Calculated properties

Calculations on a Ga atom (bonded to 4 O; 3.68 Å from the defect) at interstitial H (charge +1; as a hydroxyl; nearest metals Zn at 2.4 Å, Zn at 2.6 Å, Zn at 3.1 Å, Ga at 3.1 Å and Zn at 3.1 Å) in amorphous Ga-Zn oxide (Ga:Zn = 1:5) with HSE06 on r²SCAN geometries (remark: such values missed their lab check; a learned potential made the glass) yield a NQCC C_Q for Ga-71 of -13.3 MHz.

Calculations on a Ga atom (bonded to 5 O at 1.90 to 2.01 Å) in amorphous InGaO_x (In/Ga = 1/2) (defect-free, quenched sample 4) with r2SCAN (remark: such values missed their lab check; a learned potential made the glass) yield a NQCC C_Q for Ga-71 of 18.8 MHz and a quadrupolar asymmetry parameter η_Q of 0.64.

With HSE06 on r²SCAN geometries, we obtain for a Ga atom (bonded to 5 O; to 6 O without the defect; 3.31 Å from the defect) at an O vacancy with one H 2.1 Å away (charge -1; as H on metal; the missing O was bonded to 3 Ga; the metals nearest to the vacant site are Ga at 1.5 Å, Ga at 1.6 Å, Ga at 2.1 Å, Ga at 3.2 Å and Zn at 3.3 Å) in amorphous GaZnO_x (Ga/Zn = 5/1) (remark: such values missed their lab check; a learned potential made the glass; metals trap two of the electrons) a NQCC C_Q for Ga-71 of 27.0 MHz.

Calculations on a Ga atom (bonded to 4 O at 1.82 to 1.88 Å) (the 2nd highest in coupling of 3 such) in amorphous GaZnO_x (Ga/Zn = 1/1) (defect-free, quenched sample 4) with HSE06 on r²SCAN geometries (remark: such values missed their lab check; a learned potential made the glass) yield a NQCC C_Q for Ga-71 of 11.5 MHz.

Calculations on a Ga atom (bonded to 4 O at 1.82 to 1.89 Å) in a-InGaZnO (In:Ga:Zn = 3:2:1) (defect-free, quenched sample 8) with HSE06 on r²SCAN geometries (remark: such values missed their lab check; a learned potential made the glass) yield a NQCC C_Q for Ga-71 of 11.0 MHz.

With r2SCAN, we obtain for a Ga atom (bonded to 4 O; 3.89 Å from the defect) at an O vacancy holding two H (charge +2; as one H on metal and a hydroxyl; the missing O was bonded to 3 Ga; nearest metals Ga at 1.9 Å, Ga at 2.2 Å, Ga at 2.3 Å, In at 3.5 Å and Ga at 3.7 Å) in amorphous InGaO_x (In/Ga = 1/5) (remark: such values missed their lab check; a learned potential made the glass; the sign means little, as η is near 1) a NQCC C_Q for Ga-71 of 15.3 MHz and a quadrupolar asymmetry parameter η_Q of 0.93.

Calculations on a Ga atom (neighbours O at 1.84, 1.87 and 1.92 Å; H at 1.54 Å; nearest metal Ga at 3.06 Å; 1.54 Å from the defect) at an O vacancy holding two H (charge 0; as two H on metals; the missing O was bonded to 1 Ga and 3 Zn; nearest metals Zn at 2.0 Å, Ga at 2.2 Å, Zn at 2.3 Å, Zn at 2.3 Å and Ga at 3.3 Å) in amorphous GaZnO_x (Ga/Zn = 1/2) with LAK on r²SCAN geometries (remark: such values missed their lab check; a learned potential made the glass) yield a NQCC C_Q for Ga-71 of -20.6 MHz and a quadrupolar asymmetry parameter η_Q of 0.69.

With r2SCAN, we obtain for a Ga atom (bonded to 5 O; 2.58 Å from the defect) at interstitial H (charge -1; as a hydroxyl; nearest metals Ga at 2.4 Å, Ga at 2.6 Å, Ga at 2.8 Å, Ga at 2.9 Å and Ga at 3.1 Å) in amorphous Ga-Zn oxide (Ga:Zn = 2:1) (remark: such values missed their lab check; a learned potential made the glass; metals trap two of the electrons) a NQCC C_Q for Ga-71 of -16.4 MHz and a quadrupolar asymmetry parameter η_Q of 0.32.

With r2SCAN, we obtain for a Ga atom (bonded to 4 O; 3.27 Å from the defect) at an O vacancy (charge 0; the missing O was bonded to 3 Ga; nearest metals Ga at 1.6 Å, Ga at 1.8 Å, Ga at 2.1 Å, Ga at 3.1 Å and Ga at 3.3 Å) in amorphous Ga2O3 (a-Ga2O3) (remark: such values missed their lab check; a learned potential made the glass) a NQCC C_Q for Ga-71 of 18.1 MHz and a quadrupolar asymmetry parameter η_Q of 0.86.

With r2SCAN, we obtain for a Ga atom (bonded to 4 O; 3.95 Å from the defect) at an O vacancy holding one H (charge -1; as H on metal; the missing O was bonded to 2 In and 1 Ga; nearest metals Ga at 1.9 Å, In at 2.3 Å, In at 2.5 Å, In at 3.6 Å and Ga at 3.7 Å) in amorphous InGaO_x (In/Ga = 1/1) (remark: such values missed their lab check; a learned potential made the glass; it may ionize in a larger cell; metals trap two of the electrons, and in HSE06 such forms are almost never as stable as charge +1) a NQCC C_Q for Ga-71 of -20.5 MHz and a quadrupolar asymmetry parameter η_Q of 0.56.

Calculations on a Ga atom (bonded to 5 O at 1.88 to 2.15 Å) in amorphous InGaO_x (In/Ga = 2/1) (defect-free, quenched sample 7) with HSE06 on r²SCAN geometries (remark: such values missed their lab check; a learned potential made the glass) yield a NQCC C_Q for Ga-71 of 23.2 MHz.

Calculations on a Ga atom (bonded to 5 O; 3.14 Å from the defect) at an O vacancy holding one H (charge -1; as H on metal; the missing O was bonded to 2 Ga and 1 Zn; nearest metals Ga at 1.3 Å, Ga at 1.7 Å, Zn at 2.1 Å, Ga at 3.0 Å and Ga at 3.5 Å) in amorphous In-Ga-Zn oxide (In:Ga:Zn = 1:4:1) with HSE06 on r²SCAN geometries (remark: such values missed their lab check; a learned potential made the glass; metals trap two of the electrons, and in HSE06 such forms are almost never as stable as charge +1) yield a NQCC C_Q for Ga-71 of 14.7 MHz.

Calculations on a Ga atom (bonded to 5 O; 3.75 Å from the defect) at interstitial H (charge -1; as H on metal; nearest metals In at 1.8 Å, In at 2.0 Å, Zn at 2.4 Å, Zn at 2.7 Å and In at 3.2 Å) in a-InGaZnO (In:Ga:Zn = 2:1:2) with r2SCAN (remark: such values missed their lab check; a learned potential made the glass; usually not the lowest form at this charge) yield a NQCC C_Q for Ga-71 of 16.8 MHz and a quadrupolar asymmetry parameter η_Q of 0.75.

With r2SCAN, we obtain for a Ga atom (bonded to 4 O at 1.84 to 1.94 Å) in amorphous In-Ga-Zn oxide (In:Ga:Zn = 2:3:1) (defect-free, quenched sample 4) (remark: such values missed their lab check; a learned potential made the glass) a NQCC C_Q for Ga-71 of 16.1 MHz and a quadrupolar asymmetry parameter η_Q of 0.83.

With HSE06 on r²SCAN geometries, we obtain for a Ga atom (bonded to 4 O at 1.83 to 1.86 Å) in amorphous In-Ga-Zn oxide (In:Ga:Zn = 1:3:2) (defect-free, quenched sample 8) (remark: such values missed their lab check; a learned potential made the glass) a NQCC C_Q for Ga-71 of 11.1 MHz.

With HSE06 on r²SCAN geometries, we obtain for a Ga atom (bonded to 4 O at 1.82 to 1.86 Å) (the 3rd highest in coupling of 3 such) in non-crystalline InGaZnO4 formed by cooling at 3 kelvin per picosecond (defect-free, quenched sample 6) (remark: such values missed their lab check; a learned potential made the glass) a NQCC C_Q for Ga-71 of -8.8 MHz.

With LAK on r²SCAN geometries, we obtain for a Ga atom (with a share of the trapped electrons; neighbours O at 1.89, 1.90 and 2.04 Å; nearest metal Zn at 2.61 Å; 1.52 Å from the defect) at an O vacancy (charge 0; the missing O was bonded to 2 Ga and 2 Zn; nearest metals Ga at 1.5 Å, Zn at 1.6 Å, Zn at 2.3 Å, Ga at 2.7 Å and Ga at 3.5 Å) in a-InGaZnO (In:Ga:Zn = 1:3:6) (remark: such values missed their lab check; a learned potential made the glass) a NQCC C_Q for Ga-71 of 23.8 MHz and a quadrupolar asymmetry parameter η_Q of 0.72.